Computed values

| Crystal | Space group | Functional | a [angstrom] | Volumetric mass density [g/cm³] | Mean nearest-neighbour (NN) spacing [angstrom] |
|---|---|---|---|---|---|
| Ag₃Cu | Pm-3m, cubic | r²SCAN | 3.990 | 10.12 | 2.821 |